{"formula": "zinc-blende InP", "sg": "F-43m", "case": "Pd on In's site", "xc": "r2SCAN+rVV10", "remark": "this charge state isn't settled", "minimum Pd–P interatomic distance in charge state +1 [Å]": 2.33, "displacement of Pd from the lattice site in charge state +1 [Å]": 0.15, "minimum Pd–P interatomic distance in charge state -1 [Å]": 2.35, "displacement of Pd from the lattice site in charge state -1 [Å]": 0.08}